formula, symmetry, system, theory, remark, isotropic ¹¹⁵In hyperfine coupling a [MHz], axial ¹¹⁵In hyperfine coupling b (A∥ = a + 2b) [MHz]
bixbyite indium oxide, #206, "Mg_{In}, charge 0, spin 1/2, on the In site with 6 O at a mean 2.19 Å, about C2 symmetry, nucleus: In with 6 O at 2.12 to 2.23 Å, 2.23 Å from the atom with the most spin, mean of 2 alike", DD-PBE0 on HSE06 geometries, "a lower, rearranged state exists; the isotropic part lacks core polarization", -58.5, -1.53
IGZO, #10, "Hf_{In}–V_{Zn} complex, Ga and Zn ordered in rows, charge 0, spin 1/2, on the In site with 6 O at a mean 2.19 Å, about C1 symmetry, nucleus: In with 6 O at 2.11 to 2.24 Å, 4.75 Å from the atom with the most spin", r2SCAN on HSE06 geometries, this charge is never the stable one; the isotropic part lacks core polarization, -17.9, 0.71